Calculations on an O atom (bonded to 2 Ga and 2 Zn; 3.75 Å from the defect) at interstitial H (charge -1; as a hydroxyl; nearest metals Ga at 2.5 Å, Ga at 2.7 Å, Ga at 3.1 Å, Ga at 3.3 Å and Ga at 3.3 Å) in a-GaZnO (Ga:Zn = 2:1) with r2SCAN (remark: not checked against measurements; a learned potential made the glass; metals trap two of the electrons; includes a lasting rearrangement of the glass; without the cell's charged background, about 0.2 eV higher per unit of positive charge; with the core hole its sign may differ) yield an initial-state contribution to the O 1s binding energy shift from the average over O atoms in the defect-free film of -0.38 eV and an O 1s binding energy shift without final-state effects, relative to the same atom in the absence of the defect of 0.05 eV.
With HSE06, we obtain for the vacancy-Ca pair (V$_\text{O}$–Ca$_\text{Ga}$) in β-gallium oxide (O site: 3-fold Ga coordination, mean distance 1.91 Å, Ga site: 6-fold O coordination, mean distance 2.00 Å, net moment 1 μB (q = +2) and 0 μB (q = +1), metastable geometry for q = +2) (remark: from an extrapolated curve; such barriers missed their lab check, and real ones can be far lower) an E$_b$ (Marcus), electron capture, q = +2 of 1.81 eV.
With DD-RSH-CAM, we obtain for Bi at the Ce position in ceria (CeO2) (remark: spin-orbit coupling matters here, and is left out; r2SCAN misplaces the host's 4f levels; a charge may not be stable; this method missed its lab check) a (+/0) donor level above the valence band of 1.64 eV, a donor ionization energy (+/0) of 3.49 eV, an acceptor ionization energy (0/-) of 1.71 eV and a (0/-) acceptor level below the conduction band of 3.42 eV.
Calculations on solid Ho(C5H4SiMe3)3 (C5H4SiMe3 has SMILES C[Si](C)(C)c1cc[cH-]c1) (molecular solid, Pbca (No. 61), 8 formula units per unit cell) with rev-vdW-DF2 (remark: this method missed its lab check on differences between like compounds; this functional's sublimation energies depend on the pseudopotentials) yield a static sublimation energy without vibrational contributions of 156.7 kJ/mol, a latent heat of sublimation at 298 K, estimated by subtracting 2RT from the static energy of 151.7 kJ/mol, a cohesive energy of the crystal relative to unrelaxed molecules of 165.2 kJ/mol and an intramolecular energy change on going from the crystal conformation to the relaxed gas-phase conformation of -8.6 kJ/mol.
With r²SCAN+rVV10, we obtain for a C atom (in C6H14NSi; bonded to 3 H and C; one of 4 alike) of reacted SiH3(NiPr2) (split into C6H14NSi (on Ta) and 3 × H (on Ta)) on bare Ta(110) surface (surface concentration Γ = 0.81 nm⁻²) (remark: other products may be lower) a bond distance R(C–H) of 1.09 Å, a d_C-C of 1.52 Å and a height h above the top non-H atom of the adsorbate-free slab of 4.8 Å.
With rev-vdW-DF2, we obtain for an interstitial B atom beneath the Nb(110) surface (B in its lowest-energy position at 2.15–4.3 Å depth, 1.6 atoms nm⁻²) a perpendicular height of boron measured from the outermost atoms of the clean surface of -3.35 Å, a B–Nb NN distance of 2.12 Å and a Bader charge on B of -1.38 e.
Calculations on an ordered monolayer of the thiol C4H10S (R-SH → RS* + H*, R = butyl, H* on a surface anion) on bare AlN(10-10) (2.59 molecules per nm², 2 per cell) with rev-vdW-DF2 (remark: this kind of calculation missed its lab check; such tilts were far too large) yield a mean polar angle of the tail axes w.r.t. the surface normal of 53 deg.
With HISS + transition-state theory with a kT/h prefactor, we obtain for a Si dangling bond (backed by two Si and one O) near the interface of Al2O3 on Si(001) (0.6 Å into the Si from interface 2, the lower (001) face of Si against Al2O3, total charge 0, reaction: Si-H → H in one of that atom's back bonds) (remark: one path at one site in one model; the same calculation in HSE06 missed its lab check) a base-10 logarithm of the zero-point-corrected forward rate in s⁻¹ at 125 °C of -15.5 and a base-10 logarithm of the zero-point-corrected forward rate in s⁻¹ at 400 °C of -3.7.
Calculations on the etch step (*Si)2(*SiH)Si• + XeF2(g) → (*Si)2(*SiH)SiF + XeF(g) (the dangling bond taking F from XeF2) on Si(100)-(2×1), with one H on each dimer atom (1.18 nm² cell) with HSE06-D3(BJ)//r²SCAN+rVV10 (remark: this method missed its lab check on barriers; no saddle was found; other bonds change too; semilocal DFT tends to lower or remove radicals' barriers) yield a maximum energy increase from any state to any later state along the reaction path, counting desorption of 3.06 eV.
With r²SCAN+rVV10, we obtain for the band of the Mo-F stretch of F bonded to Mo and Ru (the higher in wavenumber of 2 such; one mode per cell) at the reacting site after the step MoF6 → MoF5* + F* on pristine Ru(0001) (in-plane cell area of 1.0 nm²) (remark: the product may have lower forms) a bond length averaged over the stretching bonds of 1.983 Å and a bond-projected interatomic force constant in Cartesian coordinates of 10.9 eV/Å².
With RPBE//r²SCAN+rVV10, we obtain for the reaction PH3(g) + CH3* → PH2* + CH4(g) (exchange with a surface group; the molecule's H atom bonds to the surface group's C atom, and the rest of the molecule stays on the surface) at a surface In atom on otherwise bare InAs(110) (H on an adjacent As, 1.57 nm² surface cell) (remark: not checked against measurements) an energy of adsorption before reaction, with negative values for bound states of -0.14 eV, a reaction energy ΔE, separated reactants → separated products of -0.82 eV, an energy of reaction from isolated reactants to adsorbed products, before any product desorbs of -0.66 eV and a desorption energy E$_{des}$ (gaseous product) of -0.15 eV.
Calculations on an In atom (with a share of the trapped electrons; neighbours O at 2.08, 2.10, 2.14 and 2.25 Å; nearest metal In at 2.84 Å; 4.87 Å from the defect) at interstitial H (charge -1; as a hydroxyl; nearest metals In at 2.5 Å, In at 2.5 Å, Zn at 2.5 Å, In at 2.6 Å and In at 2.7 Å) in amorphous In-Ga-Zn oxide (In:Ga:Zn = 5:1:3) with r²SCAN ΔSCF (remark: not checked against measurements; a learned potential made the glass; it may ionize in a larger cell; metals trap two of the electrons, and in HSE06 such forms are almost never as stable as charge +1; includes a lasting rearrangement of the glass; without the cell's charged background, about 0.2 eV higher per unit of positive charge) yield an In 3d BE shift vs. mean In BE of the defect-free film of -0.82 eV.